Calculated properties

formula & space group & system & theory & remark & result & expt. \\
\hline
Al$_6$As$_3$P$_2$Sb & #115 & - & DFT (PBEsol) & without LO-TO splitting & top optical phonon 431 cm⁻¹ & - \\
SrPdH6 & R-3m & - & TASK & - & mean electron mass 0.39 electron masses & - \\
AlIrRhTa & #47 & - & DFT (r2SCAN) & - & lowest optical phonon at the zone centre (negative if imaginary) -49.67 cm⁻¹ & - \\
F$_6$InRh & #148 & - & DFT (PBEsol) & doubtful & hole mass (harmonic mean over directions) 5.880 m_e & - \\
CsRbSn2O3 & C2 & - & DFT (PBEsol) & - & hole mass (harmonic mean over directions) 0.275 m_e; shear modulus (Hill average) 12.76 GPa; Young's modulus (Hill average) 32.15 GPa; Poisson's ratio (Hill average) 0.260; longitudinal speed of sound in a polycrystal 2.819 km/s & - \\
PbSe$_2$Te$_2$Zn$_3$ & #8 & cell parameters taken from CdZn$_3$Se$_2$Te$_2$ & DFT (PBEsol) & without LO-TO splitting & top optical phonon 227 cm⁻¹ & - \\
LaS$_2$Sc & #123 & - & hybrid DFT (HSE06) & - & volume 21.9 Å³ per atom & - \\
AgGa$_2$Ti$_3$ & #123 & - & DFT (PBEsol) & - & density of states within about 0.2 eV of the Fermi level 0.896 states/eV per atom & - \\
Cr$_5$Te & #65 & pressurized to 8 GPa & rMS-RPBEl & - & density of states within about 0.2 eV of the Fermi level 0.633 states/eV per atom & - \\
Pb4HgS5 & R-3m & - & hybrid DFT (HSE06) & - & volume 25.3 Å³ per atom & - \\
SrCa2Cd & P4mm & - & BLYP & - & density of states within about 0.2 eV of the Fermi level 0.923 states/eV per atom; Drude plasma energy (mean over directions) 3.473 eV; Drude plasma energy (in the basal plane) 3.488 eV; Drude plasma energy (along c) 3.442 eV; resistivity times mean free path, ρλ (mean over directions) 19.53 10⁻¹⁶ Ω m²; resistivity times mean free path, ρλ (in the basal plane) 20.06 10⁻¹⁶ Ω m² & - \\
Fe$_5$Ni & #123 & - & DFT (r2SCAN) & not the ground state & volume 11.7 Å³ per atom & - \\
FeSiY & #129 & - & mBEEF & - & density of states within about 0.2 eV of the Fermi level 0.713 states/eV per atom & - \\
SrRhO6I & P312 & - & DFT (PBEsol) & - & hole mass (harmonic mean over directions) 2.673 m_e; shear modulus (Hill average) 45.87 GPa; Young's modulus (Hill average) 119.7 GPa; elastic constant C11 216.4 GPa; elastic constant C12 111.5 GPa & - \\
GeMg$_4$Mn$_4$Si$_3$ & #107 & +1.5% [110] uniaxial strain, lateral dimensions fixed & DFT (PBEsol) & not the ground state & lowest optical phonon at the zone centre (negative if imaginary) 109.2 cm⁻¹ & - \\
BeCd3SeTe3 & Pmm2 & - & DFT (PBEsol) & doubtful & static permittivity 12.1 & - \\
Ag2CuIn & F-43m & - & DFT (PBEsol) & without LO-TO splitting & top optical phonon 159 cm⁻¹ & - \\
MoNbTaW & #47 & - & hybrid DFT (HSE06) & - & bulk modulus 250 GPa & - \\
ordered Ga$_{0.2}$Al$_{0.8}$N & #44 & uniaxial strain ∥ [100]: +0.5% & hybrid DFT (HSE06) & - & calculated smallest direct gap 4.443 eV & - \\
chalcopyrite copper aluminium ditelluride & - & - & DFT (PBEsol) & - & bulk modulus 58 GPa & - \\
LaAg2ZnIn & Cmcm & - & DFT (PBEsol) & - & density 8.045 g/cm³; mean distance to the nearest neighbour 2.705 Å; lattice constant a 6.713 Å; lattice constant b 9.829 Å; lattice constant c 6.692 Å; mean distance from Zn to its 5 nearest neighbours 2.553 Å & - \\
Al$_2$InP$_3$ & #182 & biaxially strained by -3.6% in the (10$\bar{1}$0) plane & GFN1-xTB (tight binding) & - & lowest optical phonon at the zone centre (negative if imaginary) 59.03 cm⁻¹ & - \\
Al$_2$Co$_2$PbSi & #74 & cell parameters taken from Co$_2$Al$_2$SiGe & MACE-MPA-0 (machine-learned potential) & - & lowest optical phonon at the zone centre (negative if imaginary) 90.32 cm⁻¹ & - \\
AlF$_6$Sc & #148 & - & hybrid DFT (HSE06) & doubtful: it includes the strain energy of another functional's geometry & energy of mixing from AlF3 and ScF3 in the R-3c structure -8.453 meV/atom & - \\
Ga$_2$In$_3$N$_8$Sc$_3$ & #10 & +2.4% (010) biaxial strain, out-of-plane dimension fixed & r2SCAN+D3(BJ)+SOC & - & energy relative to the unstrained cell 19.04 meV/atom; mean in-plane stress, positive in tension 10.63 GPa & - \\
YAlO$_3$ (yttrium monoaluminate) & #74 & -3% [100] uniaxial strain, lateral dimensions fixed & DFT (PBEsol) & - & static permittivity 18.6 & unstrained YAlO3 (phase not stated): static permittivity 16 (77 K, at 10 GHz) \\
ZrTi3Ge2 & I4mm & - & DFT (PBEsol) & - & lowest optical phonon at the zone centre (negative if imaginary) 115.1 cm⁻¹ & - \\
GaN$_6$Sc$_3$Y$_2$ & #187 & - & rev-vdW-DF2 & - & energy of formation -1.56 eV per atom & - \\
InPS3 & Immm & - & vdW-DF3-opt2 & - & calculated smallest direct gap 1.458 eV & - \\
CrHf$_4$ & #87 & cell parameters taken from Ta$_4$Cr & DFT (PBEsol) & - & mean distance to the nearest neighbour 2.617 Å; mean distance from the Hf site to its 14 nearest neighbours 2.977 Å & - \\
Li$_2$NaS$_6$Se$_3$ & #44 & - & r2SCAN+D3(BJ)-ATM & - & energy of formation -0.55 eV per atom & - \\
Cu$_2$V$_3$ & #139 & - & HSE12s & - & volume 12.5 Å³ per atom & - \\